Within r²SCAN, FeSi2 (C2/m) is found to have a magnetisation of 0.031 T and a spin polarisation at Fermi level of 51 %.
Within r2SCAN+U, MgV$_{6}$O$_{15}$ (Cm, No. 8) is found to have a magnetisation of 0.090 T and a spin polarisation at Fermi level of 100 %.